Calculated properties

| formula | symmetry | functional | remark | result |
|---|---|---|---|---|
| La2TiN2Te2 | I4/mmm | SCAN+rVV10 | doubtful: the gap is so narrow that the bands may be crossed or inverted | calculated E$_g$^dir 0.080 eV |
| Nb$_3$Cr$_2$Mo$_3$ | No. 71 | PBEsol | - | density of states N(E) averaged over approximately E$_F$ ± 0.2 eV 0.576 states/eV per atom; G$_{Hill}$ 98.93 GPa; modulus of elasticity (Hill average) 260.3 GPa; Poisson's ratio ν$_H$ in the Hill approximation 0.316; polycrystalline P-wave velocity 6.315 km/s; aggregate shear-wave velocity V$_S$ 3.279 km/s |
| Rb3ReO4 | Imm2 | AM05 | doubtful | m$_h$* (harmonic average over directions) 3.353 m0 |
| YPd6Sb | P4/mmm | r²SCAN | - | E$_{form}$ -0.6 eV atom⁻¹ |